Computed values

ZnEt2 adsorbed on bare NiSi(010), in the setting Pnma, whose b is the shortest axis, non-dissociative adsorption, θ = 0.44 nm⁻² / r2SCAN+rVV10 (remark: the thin slab distorts; the surface is metastable, as it has a lower form; at best metastable, as a reacted form is lower in r2SCAN+rVV10) / shortest bond from adsorbate Zn to surface Ni: 2.40 Å / shortest bond from adsorbate Zn to surface Si: 2.51 Å / shortest bond from adsorbate C to surface Ni: 2.17 Å / largest change in Zn-C bond length on adsorption: 0.195 Å / largest change in C-C bond length on adsorption: -0.018 Å
Zn(Me-amd)(C2H5) adsorbed on Ni(111), Me-amd: N,N'-dimethylacetamidinate / rev-vdW-DF2 (remark: some starts fell apart, so it may be short-lived) / shortest bond from adsorbate Zn to surface Ni: 2.39 Å / shortest bond from adsorbate N to surface Ni: 1.94 Å / shortest bond from adsorbate C to surface Ni: 1.99 Å / Zn-C bond length within the adsorbate: 1.98 Å / longest C-C bond length within the adsorbate: 1.53 Å / Zn-N bond length within the adsorbate: 2.10 Å